[DFT (r2SCAN)] amorphous indium gallium zinc oxide with an atomic ratio of In:Ga:Zn = 5:1:6, O atom (bonded to 2 In and 2 Zn; 3.92 Å from the defect) at interstitial H (charge +1; as a hydroxyl; nearest metals Zn at 2.2 Å, Zn at 2.5 Å, In at 2.6 Å, In at 2.7 Å and Ga at 2.9 Å) (remark: not checked against measurements; a learned potential made the glass; without the cell's charged background, about 0.2 eV higher per unit of positive charge; with the core hole its sign may differ): O 1s binding energy shift without final-state effects, relative to the O average in the defect-free film = 0.13 eV, initial-state O 1s core-level shift (CLS) from the same atom's binding energy in the pristine structure = 0.11 eV
[r²SCAN+rVV10] β-Si3N4(0001) with 6.0 NH2 and 6.0 NH per nm², loss peak (mostly the N-H stretch of weakly hydrogen-bonded NH bonded to two Si) in the infrared difference spectrum (after less before, reacting groups only, field normal to the surface, 20 cm-1 line width) of the step N-H* + SiMe3Cl → N-SiMe2Cl* + CH4, 1.5 nm² cell (remark: not checked against measurements; the product may have lower forms): magnitude of the negative IR difference peak per cell, as the intensity of one line of equal height = 11 km/mol
[PBE0-D3(BJ)//ωB97X-D3(BJ)] reactant complex for HfI4 + Si(OH)2(OSiH3)2 → Hf(OSi(OH)(OSiH3)2)I3 + HI in the gas phase, singlet; second reactant: a molecular model of a geminal silanol; surface modeled: silica (remark: not checked against measurements): ΔH_298 with respect to the isolated reactants = -84.1 kJ/mol
[r²SCAN-D4//ωB97X-D3(BJ)] the gas-phase dissociation ZnMeF → ZnMe + F (remark: not checked against measurements): ΔE_diss(0 K) = 5.49 eV
[harmonic transition-state theory on optB88-vdW//rev-vdW-DF2] RuO(CH2CHCHCH2)(ads) → RuO(ads) + CH2CHCHCH2(ads) on Ru(10-15) (remark: the same calculation in rev-vdW-DF2 missed its lab check on barriers; a bond is so stretched that an adsorbate may be little more than its pieces; the path may not begin at the reactant's pose; no saddle, as the path falls straight to the products): 200 °C forward rate constant, log10(k/s⁻¹) = 10.3, 300 °C forward rate constant, log10(k/s⁻¹) = 10.6, 400 °C forward rate constant, log10(k/s⁻¹) = 10.8
[r²SCAN+rVV10] uncovered amorphous Al2O3 surface, 1.11 nm² surface cell (remark: one patch of a glass that a learned potential made): VBM position of the slab on the absolute vacuum scale = -7.20 eV, LUMO energy of the slab with respect to the vacuum level = -2.87 eV
[transition-state theory on r²SCAN+rVV10] bare W(110), reaction HfCl4 → HfCl3* + Cl* at a full inhibitor layer of butanal (bound by butanal → C4H7O* + ½ H2; 4.0 per nm²), less one molecule per cell,, 1.48 nm² cell, gas at 10 Pa (remark: not checked against measurements; with estimated vibrations): log10 of the first-order pre-exponential factor for reaction of the adsorbed species in s⁻¹ at 250 °C = 13.1, log10 of the first-order rate constant for reaction of the adsorbed species, in s⁻¹, at 250 °C = 12.1
[r²SCAN+rVV10] wurtzite AlN with Zn on 25% of the cation sites and Ti on 25% of the cation sites, stress-free, one quasi-random Al24Zn12Ti12N48 cell, lowest unconstrained path found for polarization reversal in 48 formula units: V/N_cation at the transition state = 22.64 Å³, (c/a)_TS = 1.583, calculated band gap (at the transition state) = 1.4 eV